Computed values

Compound  Symmetry  Method  Remark  Total magnetic moment per atom [μB/atom]  observed
Eu  Im-3m  PBEsol  in its own antiferromagnetic order  0.0  -
orthorhombic YFeO3  -  HSEsol  in its own antiferromagnetic order  0.0  -
A15 V3Ge  Pm-3n  SCAN  -  0.1  -
CeCo3B2  P6/mmm, #191  MS2  -  0.0  -
Cu2MnAl Heusler alloy  Fm-3m, #225  RPBE  -  0.9  saturation moment per atom = 1.02 μB (printed as average moment per Mn atom)
C15 TaCo2  -  r2SCANh  -  1.1  -
pyrite-type RhSe2  Pa-3  r2SCANh  -  0.3  -
Cr5B3  I4/mcm  B3LYP  -  0.4  -